{"formula": "GaN (gallium mononitride)", "sg": "P6₃mc", "case": "ordered alloy with Al substituting for 1 of 2 Ga atoms, wurtzite structure, neutral GaAlN2 cell of symmetry P3m1, Al fills whole (0001) planes, in tension along [0001], other stresses relaxed", "xc": "RPBE", "true tensile stress (at 13.5% tensile strain) [GPa]": 30.3, "true tensile stress (at 15% tensile strain) [GPa]": 30.0, "true tensile stress (at 17.5% tensile strain) [GPa]": 24.8}
{"formula": "gas-phase DEA reaction PH₂Cl + e⁻ → PH₂⁻ + Cl", "xc": "PBE0-D3(BJ)//ωB97X-D3(BJ)", "remark": "not checked against measurements", "thermochemical threshold energy at 0 K [eV]": 2.16}
{"formula": "the gas-phase ion-pair formation e⁻ + IrO2Cl2 → IrO2Cl⁺ + Cl⁻ + e⁻", "xc": "B2GP-PLYP-D3(BJ)//ωB97X-D3(BJ)", "remark": "not checked against measurements; spin-contaminated", "thermochemical threshold energy at 0 K [eV]": 8.23}
{"formula": "O-deficient, Al-doped monoclinic Hf₀.₅Zr₀.₅O₂ (P21/c), 12.5% of cation sites holding Al and 3.12% of O sites empty for charge neutrality", "case": "clamped to the polar phase's (001) plane at 0% biaxial strain, in its own lowest orientation, one quasi-random Hf14Zr14Al4O62 cell", "xc": "r²SCAN+rVV10", "mean Bader charge of Al [e]": 2.60, "mean Bader charge of Hf [e]": 2.71, "mean Bader charge of Zr [e]": 2.67, "mean Bader charge of O [e]": -1.38}
{"formula": "amorphous Si3N4 with 4.3 NH2 and 4.3 NH per nm²", "case": "reaction triazole → C2H2N3* + H* (by N-H scission, opening one of the surface's Si-N bonds; triazole = 1,2,4-triazole), 1.16 nm² cell, gas at 10 Pa", "xc": "transition-state theory on r²SCAN+rVV10", "remark": "this method missed its lab check on sticking probabilities; a lower path may exist; an unconfirmed saddle; its edge-sharing tetrahedra may be unusually reactive; one patch of a glass that a learned potential made; the product can fall back, so it assumes a further step that takes 1 s; the slab has a lower form; with estimated vibrations", "log10 of the net rate per site in s⁻¹, ignoring competing reactions (150 °C)": -3.0, "log10 of the net rate per site in s⁻¹, ignoring competing reactions (250 °C)": -5.1, "log10 of the net rate per site in s⁻¹, ignoring competing reactions (350 °C)": -6.5, "log10 of the net rate per site in s⁻¹, ignoring competing reactions (450 °C)": -7.5}
{"formula": "MoO₂Cl₂ on the Si-terminated tetragonal MoSi₂(112) surface at an initial Mo coverage of 19.4 atoms/nm²", "case": "1.24 nm² cell", "xc": "r²SCAN+rVV10//rev-vdW-DF2", "remark": "the same calculation in rev-vdW-DF2 missed its lab check on clean surfaces; the surface itself rearranges; an adsorbed state may be short-lived; it may split as it lands", "adsorption energy (negative if bound) [eV]": -7.70}
{"formula": "NiAl(110) (clean surface)", "case": "reaction RuCp2 → C10H9Ru* + H* (by C-H scission; RuCp2 = bis(cyclopentadienyl)ruthenium), 0.92 nm² cell", "xc": "rev-vdW-DF2//r²SCAN+rVV10", "remark": "not checked against measurements", "reaction energy (from the separated reactants to the adsorbed products, with the surface annealed) [eV]": -0.39}
{"formula": "NH₂/OH/NH-terminated amorphous Si₂N₂O (1.7, 3.4 and 3.4 groups/nm², respectively)", "case": "reaction O-H* + SnCl4 → O-SnCl3* + HCl, 1.18 nm² cell, gas at 10 Pa", "xc": "transition-state theory on rev-vdW-DF2//r²SCAN+rVV10", "remark": "this method missed its lab check on sticking probabilities; its edge-sharing tetrahedra may be unusually reactive; one patch of a glass that a learned potential made; the slab has a lower form; with estimated vibrations", "Arrhenius activation energy of the reaction from the adsorbed state (250 °C) [eV]": 0.75, "log10 of the rate constant of the reaction from the adsorbed state in s⁻¹ (250 °C)": 5.2, "log10 of the reverse rate constant in s⁻¹ (250 °C)": 11.8, "log10 of the reaction probability per collision (250 °C)": -3.7}
{"formula": "CaSi (calcium monosilicide)", "sg": "Cmcm", "case": "0.2 at.% excess Ca", "xc": "r²SCAN + transition-state theory with r²SCAN vibrations", "remark": "this method missed its lab check on diffusion in compounds; uses lower magnetic states in which it wasn't relaxed; a lower path may exist", "Arrhenius activation energy at 300 °C of the net-transport (not tracer) diffusivity of Si (along c) [eV]": 0.74, "log10 of the net-transport (not tracer) diffusivity of Si in cm²/s at 100 °C (along c)": -14.6, "log10 of the net-transport (not tracer) diffusivity of Si in cm²/s at 300 °C (along c)": -10.9, "log10 of the net-transport (not tracer) diffusivity of Si in cm²/s at 400 °C (along c)": -9.9, "prefactor of the net-transport (not tracer) diffusivity of Si (along c) [cm²/s]": 5e-05, "activation volume of the net-transport (not tracer) diffusivity of Si (along c) [atomic volumes]": 0.02}
{"formula": "periclase (magnesium monoxide)", "case": "point defect Mn(Mg), charge +2, 3 unpaired electrons, no free-carrier scattering, 1e20 defects/cm³", "xc": "HSE06 (partly with r²SCAN force constants) + T-matrix and Boltzmann transport", "remark": "the same calculation in r2SCAN missed its lab check on dopants that give free carriers; the defect's scattering is probably a little low; leaves out scattering by the defect's spin or reorientation", "lattice thermal conductivity at 200 K [W/(m K)]": 70.0, "lattice thermal conductivity at 400 K [W/(m K)]": 34.1, "lattice thermal conductivity at 600 K [W/(m K)]": 22.1}
{"formula": "isolated system of one neutral oxygen atom and one neutral cesium atom", "case": "lowest electronic state found, classical scattering by the repulsive part of the potential, Cs striking O at rest, by laboratory energy", "xc": "scalar-relativistic r²SCAN", "remark": "not checked against measurements", "nuclear stopping cross section (at 931 eV) [eV Å²]": 565, "nuclear stopping cross section (at 2792 eV) [eV Å²]": 1040, "nuclear stopping cross section (at 9307 eV) [eV Å²]": 1670, "nuclear stopping cross section (at 27921 eV) [eV Å²]": 2290}
{"formula": "amorphous SiO₂ with 4.1 OH/nm²", "case": "ZrCl4 adsorbed on a full inhibitor layer of (dimethylamino)trimethylsilane (bound by SiMe3(NMe2) + H* → SiC3H9* + C2H7N; 2.8 per nm²), 1.45 nm² cell, gas at 10 Pa", "xc": "transition-state theory on r²SCAN+rVV10", "remark": "not checked against measurements; one patch of a glass that a learned potential made; the slab has a lower form; with estimated vibrations", "log10 of the equilibrium fractional coverage by the intact molecule, ignoring reactions (250 °C)": -7.9}